DFT results

hydroxylated α-cristobalite SiO2(101) (single silanols, 4.9 OH/nm²), band of the antisymmetric Si-O stretch of O bonded to two Si (one mode per cell) at the reacting site before the step O-SiMe3* + GaMe3 → O-GaMe2* + SiMe4 (earlier: SiMe3(NMe2) binds at O-H and loses NMe2 as HNMe2), A_cell = 1.6 nm² by rev-vdW-DF2 -> mean length of the stretching bonds 1.640 Å